Computed values

With DFT-r2SCAN, we obtain for Mg$_{2}$CoRh$_{5}$B$_{2}$ (space group P4/mbm) a net magnetic moment of 0.32 μB/atom. Calculations on Ba2La2MgTi3O12 (space group R-3m) with r²SCANh yield a volume of 12.3 Å³/atom. Calculations on double perovskite Ca$_{2}$CrSbO$_{6}$ with r²SCAN+U yield a density of 5.06 g/cm³ and an energy above competing phases of -13 meV/atom. Calculations on Ac$_{2}$Cu$_{2}$O$_{5}$ (space group P4/mbm) with DFT-r2SCAN yield a largest atomic moment of 0.52 μB and a magnetisation of 0.00 T.